Computed values

compound	space group	theory	remark	formation energy referenced to the R3m phases of RbScTe2 and KScTe2 [meV per atom]
K2RbSc3Te6	Cm, #8	DFT-HSE06	doubtful: it includes the strain energy of another functional's geometry	2.000